Calculated properties

| Formula | Space group | Case | Method | Remark | Result |
|---|---|---|---|---|---|
| F interstitial in 3:1:1 (In:Ga:Zn) amorphous In-Ga-Zn oxide | - | at a site where it rests at charge -1 as a fluoride ion, with F bonded to In at 2.11 Å, In at 2.24 Å, Fermi level at the conduction band minimum, against ½F2 | HSE06 (relaxed in HSE06) | a learned potential made the glass; not checked against measurements; one site in one model | defect formation energy, q = -1 -2.93 eV |
| atomically adsorbed nickel on CH3-covered NiSi2(111) (Si-terminated, initial CH3 coverage 5.2/nm²) | - | 1.15 nm² cell | r2SCAN+rVV10//rev-vdW-DF2 | the same calculation in rev-vdW-DF2 missed its lab check on clean surfaces | ΔE_f (reference: Ni(s)) -0.48 eV; change in E_ads with respect to the pristine surface (positive = less strongly bound) -0.20 eV |
| Ni2Al3 | #164 | neutral Al vacancy | DFT (r2SCAN) | not checked against measurements | E_form vs. elemental bulk Al 3.22 eV |
| interstitial H near the interface of SiO2 on Si0.75Ge0.25(001) strained to Si | - | 5.4 Å into the amorphous SiO2 from interface 1, bonded to 1 O at charge +1, bonded to 1 Si at charge -1, Fermi level at the VBM of Si0.75Ge0.25, against H2 molecules | HISS | one site in one model; its depth differs with its charge; not checked against measurements | formation energy (q = +1) 1.32 eV |
| P on In's site near the interface of Al2O3 on In-terminated InP(001) | - | 8.6 Å into the InP from interface 2, the lower cation-terminated (001) face of InP against Al2O3, at a site bonded to 4 P, Fermi level at the VBM of InP, against black P and tetragonal In | hybrid DFT (HSE06) | one site in one model; a hybrid's energy for a metal is a doubtful reference; not checked against measurements | formation energy (q = +1) 1.77 eV; formation energy (q = 0) 2.82 eV; formation energy (q = -1) 4.53 eV |
| atomic H adsorbed on Ru(10-15) precovered with 1.2 cymene per nm² | - | 1.69 nm² cell, cymene: p-cymene | r2SCAN+rVV10//rev-vdW-DF2 | the same calculation in rev-vdW-DF2 missed its lab check on clean surfaces | formation energy with H2(g) as the reference state -1.08 eV |
| interstitial O near the interface of SiO2 on the polar faces of 4H-SiC | - | 0.3 Å into the 4H-SiC from interface 1, the Si face, (0001), of 4H-SiC against SiO2, bonded to 1 C + 1 Si at charge 0, bonded to 4 Si at charge -2, Fermi level at the VBM of 4H-SiC, against O2 molecules | DFT (r2SCAN) | one site in one model; its depth differs with its charge; not checked against measurements | formation energy (q = -1) 4.68 eV; formation energy (q = -2) 5.46 eV |
| Pt(CH3C(O)CHC(CH2)O)(acac) adsorbed on Pt(111) | - | acac: acetylacetonate | r2SCAN+rVV10//rev-vdW-DF2 | the same calculation in rev-vdW-DF2 missed its lab check | formation energy relative to Pt(s), CH4(g), H2O(g) and H2(g) 10.58 eV |
| SiH2I on PF3-precovered (2.9 nm⁻²) Ni-terminated δ-Ni2Si(100), b<a<c | - | 1.05 nm² cell | r2SCAN+rVV10//rev-vdW-DF2 | the same calculation in rev-vdW-DF2 missed its lab check on clean surfaces; the layer rearranges into a higher form than its reference, and a lower one may exist | formation energy taking SiH4(g), HI(g) and H2(g) as reference states -2.76 eV |
| OOH adsorbed on the (111) face of iridium already covered with 1.9 cyclopentadienyl ligands per square nanometer | - | 1.61 nm² cell | optB88-vdW//rev-vdW-DF2 | the same calculation in rev-vdW-DF2 missed its lab check on clean surfaces; an adsorbed state may be short-lived; the layer has a lower arrangement that the search missed | formation energy referenced to gas-phase H2O and H2 2.83 eV |
| CHCHCHC on Al/Cu-terminated θ-CuAl2(101) | - | - | rev-vdW-DF2 | this method missed its lab check | formation energy referenced to gas-phase CH4 and H2 5.41 eV |
| S at the O site near the interface of a-HfO2 on ML MoS2 | - | 5.5 Å into the amorphous HfO2 from interface 2, at a site bonded to 3 Hf, Fermi level at the VBM of monolayer MoS2, against orthorhombic S8 and O2 molecules | r2SCAN+rVV10 | one site in one model; not converged with the cell's size; its depth differs with its charge; not checked against measurements | formation energy (q = +4) 0.34 eV; formation energy (q = +2) 1.92 eV |
| near-interface hydrogen interstitial in a-Al2O3/ML-WSe2 | - | 3.3 Å into the amorphous Al2O3 from interface 2, bonded to 1 O at charge +1, bonded to 2 Al at charge -1, Fermi level at the VBM of monolayer WSe2, against H2 molecules | HSE06+D3(BJ) | one site in one model; not checked against measurements | formation energy (q = -1) 1.42 eV |
| atomic Si adsorbed on Si-terminated Mo3Si(110) precovered with 4.4 Cl per nm² | - | 1.35 nm² cell | optB88-vdW//rev-vdW-DF2 | the same calculation in rev-vdW-DF2 missed its lab check on clean surfaces | formation energy referenced to gas-phase SiH4 and H2 -0.26 eV; change in E_ads with respect to the pristine surface (positive = less strongly bound) 0.13 eV |
| CH3C(CH)OH on the (001) face of Al/Cu-terminated η2-CuAl in the b < c < a setting | - | - | rev-vdW-DF2 | this method missed its lab check; some starts fell apart, so it may be short-lived | formation energy taking CH4(g), H2O(g) and H2(g) as reference states 2.41 eV |
| near-interface oxygen vacancy in a-HfO2/a-In2O3 | - | 1.0 Å into the amorphous HfO2 from interface 1, at a site bonded to 3 Hf + 1 In, Fermi level at the VBM of amorphous In2O3, against O2 molecules | hybrid DFT (HSE06) | one site in one model; not converged with the cell's size; not checked against measurements | formation energy (q = +1) 2.01 eV |